DFT results

Formula & Symmetry & Case & Theory & Remark & Result \\
\hline
tetragonal Ga$_{4}$AlN$_{5}$ & I$\bar{4}$m2, No. 119 & (100) biaxial strain, ε = -1.5% & SevenNet-l3i5 (machine-learned potential) & - & E(ε) − E(0) 6.087 meV per atom; mean in-plane stress (negative in compression) -5.703 GPa \\
tetragonal YSc$_{2}$GaN$_{4}$ & I4/mmm, No. 139 & (100) biaxial strain, ε = -2% & DFT (PBEsol) & - & E(ε) − E(0) 13.74 meV per atom; mean in-plane stress (negative in compression) -9.655 GPa \\
Zr4PtZn & C2/m & +3% uniaxial strain along [100] & PET-OMat-S (machine-learned potential) & - & E(ε) − E(0) 2.815 meV per atom; uniaxial stress σ (positive in tension) 1.400 GPa \\
tetragonal GaAlSb$_{2}$ & P$\bar{4}$m2, No. 115 & (001) biaxial strain, ε = -1% & DFT (PBE) & - & E(ε) − E(0) 1.569 meV per atom; mean in-plane stress (negative in compression) -0.815 GPa \\
monoclinic Ag$_{2}$CuSn & P2$_{1}$/m, No. 11 & (001) biaxial strain, ε = +2.4% & DFT (PBE) & doubtful & E(ε) − E(0) 3.024 meV per atom \\
orthorhombic Y$_{3}$In$_{5}$N$_{8}$ & Cmm2, No. 35 & (001) biaxial strain, ε = -1.2% & PET-OMAD-S (machine-learned potential) & - & E(ε) − E(0) 3.990 meV per atom; mean in-plane stress (negative in compression) -4.095 GPa \\
tetragonal niobium monoarsenide (NbAs) & I4$_{1}$md, No. 109 & +2% biaxial strain in (001), no Poisson relaxation & DFT (PBEsol) & - & E(ε) − E(0) 17.85 meV per atom; mean in-plane stress (negative in compression) 8.179 GPa \\
orthorhombic CdHg$_{2}$Zn$_{2}$Te$_{5}$ & Imm2, No. 44 & [100] axis strained uniaxially by +1.5% & DFT (PBEsol) & - & E(ε) − E(0) 1.021 meV per atom; uniaxial stress σ (positive in tension) 0.689 GPa \\
orthorhombic Fe$_{2}$PtNi & Pmmm, No. 47 & +3% biaxial strain in (001), no Poisson relaxation & SevenNet-0 (machine-learned potential) & - & E(ε) − E(0) 16.61 meV per atom; mean in-plane stress (negative in compression) 6.903 GPa \\
GeBi$_{2}$Te$_{4}$ & - & ultrathin sheet, -1% uniaxial strain along the shortest lattice vector & DFT (PBEsol) & - & E(ε) − E(0) 0.682 meV per atom; 2D uniaxial stress σ (positive in tension) -0.839 N/m \\
rhombohedral In$_{8}$PAs$_{7}$ & R3, No. 146 & [1$\bar{1}$00] axis strained uniaxially by -0.75% & DFT (PBE) & - & E(ε) − E(0) 0.287 meV per atom; uniaxial stress σ (positive in tension) -0.475 GPa \\
InGaSSe & P3m1 & +4.5% biaxial strain in the (0001) plane & PET-OMat-S+D3(BJ) (machine-learned potential) & - & E(ε) − E(0) 28.24 meV per atom; mean in-plane stress (negative in compression) 3.701 GPa \\
trigonal Ge$_{7}$C & P3m1, No. 156 & [0001]–[1$\bar{1}$00] shear strain: +1.5% & DFT (PBEsol) & - & E(ε) − E(0) 0.616 meV per atom; shearing stress (τ) 0.654 GPa \\
monoclinic Ta$_{2}$Ru$_{2}$IrCo$_{3}$ & C2/m, No. 12 & (001) biaxial strain, ε = -0.75% & PET-MAD-S 1.6 (machine-learned potential) & - & E(ε) − E(0) 2.685 meV per atom; mean in-plane stress (negative in compression) -4.351 GPa \\
BaCeO2F2 & R3m & +1% biaxial strain in the (10-10) plane, other dimensions held & PET-OMat-S (machine-learned potential) & - & E(ε) − E(0) 1.928 meV per atom; mean in-plane stress (negative in compression) 1.754 GPa \\
rhombohedral Y$_{2}$ScInN$_{4}$ & R3m, No. 160 & (11$\bar{2}$0) biaxial strain, ε = +2.4% & PET-MAD-S 1.6+D3(BJ) (machine-learned potential) & - & E(ε) − E(0) 17.09 meV per atom; mean in-plane stress (negative in compression) 8.367 GPa \\
monoclinic Se$_{3}$Cl$_{2}$ & P2$_{1}$/c, No. 14 & [100] axis strained uniaxially by +1.2% & PET-MAD-S 1.6+D3(BJ) (machine-learned potential) & - & E(ε) − E(0) 0.249 meV per atom; uniaxial stress σ (positive in tension) 0.248 GPa \\
rhombohedral CoNi$_{4}$Si$_{10}$ & R$\bar{3}$m, No. 166 & uniaxial ε_[0001] = +2%, ε$_{⊥}$ = 0 & GFN1-xTB (tight binding) & - & E(ε) − E(0) 2.205 meV per atom; uniaxial stress σ (positive in tension) 1.971 GPa \\
α-germanium monoselenide & - & uniaxial ε_[001] = -4.5%, ε$_{⊥}$ = 0 & rev-vdW-DF2 & - & E(ε) − E(0) 6.675 meV per atom; uniaxial stress σ (positive in tension) -2.116 GPa \\
monoclinic In$_{5}$P$_{3}$As$_{2}$ & Cm, No. 8 & [010] axis strained uniaxially by +1.2% & r2SCAN meta-GGA & - & E(ε) − E(0) 1.032 meV per atom; uniaxial stress σ (positive in tension) 1.022 GPa \\
monoclinic Pt$_{2}$Pd$_{2}$GeSi$_{3}$ & Pm, No. 6 & (001) biaxial strain, ε = -1.5% & PET-OMAD-S (machine-learned potential) & - & E(ε) − E(0) 4.511 meV per atom; mean in-plane stress (negative in compression) -3.275 GPa \\
orthorhombic Cd$_{4}$HgSe$_{2}$Te$_{3}$ & Imm2, No. 44 & +1% biaxial strain in (100), no Poisson relaxation & DFT (PBE) & - & E(ε) − E(0) 1.796 meV per atom; mean in-plane stress (negative in compression) 0.814 GPa \\
tetragonal WMoO$_{6}$ & P4mm, No. 99 & (001) biaxial strain, ε = -1.6% & PET-OMat-S (machine-learned potential) & - & E(ε) − E(0) 9.531 meV per atom; mean in-plane stress (negative in compression) -6.592 GPa \\
cubic MnFePd$_{6}$ & Fm$\bar{3}$m, No. 225 & (001) biaxial strain, ε = +3% & CHGNet 0.3.0 (machine-learned potential) & - & E(ε) − E(0) 5.295 meV per atom; mean in-plane stress (negative in compression) 1.716 GPa \\
Ba3ZrSn2O9 & P4/mmm & -1.2% biaxial strain in the (001) plane & SevenNet-0 (machine-learned potential) & - & E(ε) − E(0) 3.929 meV per atom; mean in-plane stress (negative in compression) -3.586 GPa \\
tetragonal lanthanum copper oxyselenide (LaCuOSe) & P4/nmm, No. 129 & (001) biaxial strain, ε = +1% & DFT (PBEsol) & - & E(ε) − E(0) 1.564 meV per atom; mean in-plane stress (negative in compression) 1.482 GPa \\
trigonal TiNb$_{2}$MoN$_{4}$ & P3m1, No. 156 & (11$\bar{2}$0) biaxial strain, ε = -0.5% & PET-MAD-S 1.6 (machine-learned potential) & - & E(ε) − E(0) 0.877 meV per atom; mean in-plane stress (negative in compression) -2.773 GPa \\
MgAl2S4 & Fd-3m & +0.5% biaxial strain in the (001) plane & DFT (PBEsol) & - & E(ε) − E(0) 0.214 meV per atom; mean in-plane stress (negative in compression) 0.414 GPa \\
tetragonal YSc$_{2}$InN$_{4}$ & I4/mmm, No. 139 & [110] axis strained uniaxially by -0.8% & SevenNet-0 (machine-learned potential) & - & E(ε) − E(0) 0.641 meV per atom; uniaxial stress σ (positive in tension) -1.983 GPa \\
Ba2ZrTiO6 & P4/mmm & +2.4% uniaxial strain along [001] & rigid-ion Morse (force field) & - & E(ε) − E(0) 5.676 meV per atom; uniaxial stress σ (positive in tension) 5.287 GPa \\
monoclinic HfWTi$_{2}$O$_{8}$ & Pm, No. 6 & +1% biaxial strain in (001), no Poisson relaxation & vdW-DF-C09 & - & E(ε) − E(0) 3.747 meV per atom; mean in-plane stress (negative in compression) 5.042 GPa \\
MgBi & P-6m2 & +2% biaxial strain in the (0001) plane, other dimensions held & PET-OMAD-S (machine-learned potential) & - & E(ε) − E(0) 5.344 meV per atom; mean in-plane stress (negative in compression) 1.484 GPa \\